Computed values

We ran r2SCAN on a neutral Ta antisite on the Hf site in HfTaSSe3 (space group No. 156) (24-site supercell) and found that its electronic density of states near the Fermi level (within about 0.4 eV) is 0.419 states/eV per atom.

We ran PBEsol on a neutral N vacancy (site 5 of 6) in Ga2B5N6As (space group Cm) (42-atom cell, from the pure elements) and found that its E_form is 2.68 eV.